Calculated properties

We ran r2SCAN on Li6UO6 (R-3m) (+2% uniaxial strain along [1-100]) and found that its mean transverse strain is -0.580 %. We ran HSE06 on In2S3 (R-3c) (+1.5% uniaxial strain along [0001]) and found that its mean transverse strain is -0.386 %. We ran PBEsol on Cs4CrGeBr12 (R-3m) (+1.5% uniaxial strain along [0001]) and found that its mean transverse strain is -0.292 %. We ran PBEsol on tetragonal double perovskite Cs₂AgAuCl₆ (+2.4% uniaxial strain along [001]) and found that its mean transverse strain is -0.262 %. When zircon-type GdVO₄ (+1.5% uniaxial strain along [110]) is calculated with PBEsol, the mean transverse strain is -0.639 %. We ran r2SCAN on MgZn₂O₃ (P3m1) (+2.4% uniaxial strain along [11-20]) and found that its mean transverse strain is -0.912 %. When Ti₂Rh₄Ni₂B (I4/mmm) (+1% uniaxial strain along [110]) is calculated with r2SCAN, the mean transverse strain is -0.341 %. When TaSn₂Pt₂Se₁₀ (P3̄m1) (-0.8% uniaxial strain along [1-100]) is calculated with r2SCAN+D3(BJ), the mean transverse strain is 0.317 %. We ran HSE06 on KAuCdS₂ (P2/c) (+1% uniaxial strain along [100]) and found that its mean transverse strain is -0.322 %. When KNbS₃ (Amm2) (-2.4% uniaxial strain along [001]) is calculated with PBEsol, the mean transverse strain is 0.640 %. When B₂PAs (I4̄2d) (+1.6% uniaxial strain along [001]) is calculated with HSE06, the mean transverse strain is -0.283 %. We ran PBEsol on Pu₂O₂S (P3̄m1) (+1.6% uniaxial strain along [0001]) and found that its mean transverse strain is -0.426 %. When CdZnGe2As4 (I-4) (+1.6% uniaxial strain along [001]) is calculated with HSE06, the mean transverse strain is -0.515 %. We ran r2SCAN on Ti₃Pd₂PtIn₃ (P6̄2m) (+3.6% uniaxial strain along [0001]) and found that its mean transverse strain is -1.114 %. When ordered ZnS₀.₅Se₀.₂₅Te₀.₂₅ (P3m1) (+2% uniaxial strain along [0001]) is calculated with r2SCAN, the mean transverse strain is -0.430 %. When Fe₇Sn (I4/mmm) (-2% uniaxial strain along [001]) is calculated with PBEsol, the mean transverse strain is 0.820 %.